Calculated properties

## RbKS (P-43m)
mBJ results
calculated Eg (mBJ): 4.68 eV

## GaHfSe₃ (P3m1)
mBJ results
calculated Eg (mBJ): 0.95 eV